Task: estimate the DFT-PBEsol result for the N_B defect in rhombohedral Pt3B2 [R-3c] (1 in 16).
Answer: density of states N(E) averaged over approximately EF ± 0.4 eV 0.217 states/eV per atom

Task: estimate the PBEsol+D3 result for MgZnCdSe2Te [Cmc21] (remark: doubtful: it includes the strain energy of another functional's geometry).
Answer: ΔHf -0.7 eV per atom

Q: What does DFT-HSE06 give for the (010) surface of RuSb [Pnma] (9.5 Å film)?
A: The density of states N(E) averaged over approximately EF ± 0.4 eV is 0.581 states/eV per atom.

Q: What does PET-OMat-S (machine-learned potential) give for the Ta_Zr defect in tetragonal Pd9FeZr2 [P4/mmm] (1 in 4)?
A: The substitution energy E_sub is 1.4 eV.

Q: What does rVV10 give for a 2D slab of monoclinic VMo2Se5Te [Cm] (1 layer) (remark: doubtful)?
A: The electron affinity (EA) is 5.4 eV.

Task: estimate the DFT-PBEsol result for triclinic Al2GaPSb2 [P1].
Answer: calculated E_LUMO − E_HOMO 0.114 eV

Task: estimate the DFT-PBEsol result for Nb substituting for Ti in Hf3Ti2Sb3 [P63/mcm] (25% Nb).
Answer: density of states N(E) averaged over approximately EF ± 0.4 eV 0.830 states/eV per atom

Q: What does r2SCAN+SOC give for the Zr_Hf defect (site 2 of 4) in trigonal Hf4S3Se4Te [P3m1] (1 in 12) (remark: doubtful: it includes the strain energy of another functional's geometry)?
A: The substitution energy E_sub is -0.1 eV.

Q: What does HISS give for the (010) surface plane of monoclinic Nb3HfC2N2 [Cm] (7.7 Å film)?
A: The calculated bandgap energy is 0.0 eV.

Q: What does HSEsol give for the (001) surface plane of monoclinic RhCu2Se4 [P2/m] (17.1 Å film)?
A: The calculated bandgap energy is 0.0 eV.

Q: What does DFT (LDA) give for monoclinic Sn2Cs4Br3ClI4 [C2/m]?
A: The ΔHf is -1.7 eV per atom.

Task: estimate the MACE-MPA-0 (machine-learned potential) result for monoclinic Rh2OsFeLa4Si8 [Cm].
Answer: atomic volume 19 Å³ per atom